IrTe2 in C2/m, monoclinic | r2SCAN+rVV10 | magnetization M 0.00 Bohr magnetons per atom
WOs3 in P63/mmc, hexagonal | DFT (r2SCAN) | magnetization M 0.00 Bohr magnetons per atom
Sr3LaCo2O8 in Amm2, orthorhombic | r2SCAN+U | magnetization M 0.00 Bohr magnetons per atom; vs lab value: La0.5Sr1.5CoO4 (alloy, K2NiF4 type, I4/mmm): saturation moment per atom = 0.071 μB (extrapolated to 0 K, vibrating sample magnetometer)
Zr6CN2 in P-31m, trigonal | DFT (r2SCAN) (remark: the magnetic order is undecided) | magnetization M 0.23 Bohr magnetons per atom
K2As in R-3m, rhombohedral | r2SCAN+rVV10 | magnetization M 0.00 Bohr magnetons per atom
Sr4Bi6O19 in I23, cubic | r2SCANh | magnetization M 0.00 Bohr magnetons per atom
Ti3GeN in Cmcm, orthorhombic | r2SCAN+rVV10 | magnetization M 0.00 Bohr magnetons per atom
Nb3Zn2N in P4132 | DFT (r2SCAN) | magnetization M 0.00 Bohr magnetons per atom
In2V2O7 in Fd-3m, cubic | DFT (r2SCAN) (remark: the magnetic order is undecided) | magnetization M 0.18 Bohr magnetons per atom
Ta2W2O11 in R-3m | r2SCAN+rVV10 | magnetization M 0.00 Bohr magnetons per atom
RhSnS in P21/c, monoclinic | r2SCAN+rVV10 | magnetization M 0.00 Bohr magnetons per atom
Ca2Pd10H in Cmm2 | DFT (r2SCAN) | magnetization M 0.00 Bohr magnetons per atom
Mg2Sc3CrS8 in R-3m, rhombohedral | DFT (r2SCAN) | magnetization M 0.00 Bohr magnetons per atom
ordered CdTe0.75Se0.25 in Pmm2, orthorhombic | r2SCAN+rVV10 | magnetization M 0.00 Bohr magnetons per atom
Zr4HO in I41md, tetragonal | DFT (r2SCAN) | magnetization M 0.00 Bohr magnetons per atom
cubic spinel ZnIn2O4 | r2SCAN+U | magnetization M 0.00 Bohr magnetons per atom
Mn2FeIr in F-43m, cubic | DFT (r2SCAN) | magnetization M 0.74 Bohr magnetons per atom
CaMn5I12 in C2/m, monoclinic | r2SCAN+U+rVV10 (remark: the magnetic order is undecided) | magnetization M 0.28 Bohr magnetons per atom
Be7TlSn8As16 in I-4 | DFT (r2SCAN) | magnetization M 0.00 Bohr magnetons per atom
Cu2InAlSeS3 in P1 | r2SCAN+rVV10 | magnetization M 0.00 Bohr magnetons per atom
MgRhSn4 in I4/mcm, tetragonal | r2SCAN+rVV10 | magnetization M 0.00 Bohr magnetons per atom
Zr2CuSb3 in P21/m, monoclinic | r2SCAN+rVV10 | magnetization M 0.00 Bohr magnetons per atom
HfTa2Te6 in C2/m, monoclinic | r2SCAN+D4 (remark: the magnetic order is undecided) | magnetization M 0.08 Bohr magnetons per atom
NiZnAl4 in I4/mcm, tetragonal | DFT (r2SCAN) | magnetization M 0.00 Bohr magnetons per atom
MgSnO3 in Cmcm | DFT (r2SCAN) | magnetization M 0.00 Bohr magnetons per atom
Cu2GeTe3 in Cc, monoclinic | r2SCAN+rVV10 | magnetization M 0.00 Bohr magnetons per atom
Sr7MgTi12O32 in Cm, monoclinic | hybrid DFT (HSE06) | magnetization M 0.00 Bohr magnetons per atom
CaZn2In in Pmma | DFT (r2SCAN) | magnetization M 0.00 Bohr magnetons per atom
La2Ni2Au in Cmmm | DFT (r2SCAN) | magnetization M 0.00 Bohr magnetons per atom
ZnAlSbS in R3m | r2SCAN+rVV10 | magnetization M 0.00 Bohr magnetons per atom
Hf5Au3 in P4/mmm, tetragonal | DFT (r2SCAN) (remark: the magnetic order is undecided) | magnetization M 0.00 Bohr magnetons per atom
Cs8Au8RuI15Br8 in P1, triclinic | r2SCAN+rVV10 (remark: the magnetic order is undecided) | magnetization M 0.10 Bohr magnetons per atom